DFT results

With HISS, we obtain for interstitial O near the interface of amorphous HfO2 on amorphous InGa3Zn2O8 (0.7 Å into the amorphous HfO2 from interface 1, bonded to 1 O at charge +2, bonded to 2 Hf + 2 Zn at charge -2) (remark: one site in one model; a metastable level in HSE06; includes a wider rearrangement of the stack; the same calculation in HSE06 missed its lab check) a -1/-2 CTL referenced to the VBM of amorphous InGa3Zn2O8 of 2.07 eV.